Crystal & Space group & System & Theory & Work function [eV] \\
\hline
GeSiTe3 & P-31m & (10-12) surface & r²SCAN+D4 & 4.8 \\